DFT results

compound; symmetry; system; method; result
TaZn3; P63/mmc; Mn substituting for Ta (site 2 of 2), 1 in 12; vdW-DF2; "mean density of states in a window of roughly ±0.4 eV centred on EF 0.393 states/eV per atom; spin polarization near EF 4.66 %; net spin magnetic moment per cell 1.626 Bohr magnetons; largest local magnetic moment (spin contribution) 2.217 Bohr magnetons"
ScZr2Zn5; I4/mmm; (100) face, 6.6-Å-thick slab; DFT-LDA; vacuum work function 3.68 eV
Mo2Ru5; R-3m; (11-20) face, 6.7-Å-thick slab; vdW-DF3-opt1; vacuum work function 4.59 eV
AgBO2; I-42d; (110) face, 4.9-Å-thick slab; HSE06 hybrid DFT; calculated band-gap energy 3.04 eV